Computed values

Li3PS3 (space group R3m) by SevenNet-l3i5 (machine-learned potential) -> lowest zone-centre optic mode frequency (negative when imaginary) 117.7 cm-1
Mg2ZnCo2O5 (space group Imm2) by MACE-MPA-0 (machine-learned potential) -> lowest zone-centre optic mode frequency (negative when imaginary) 91.84 cm-1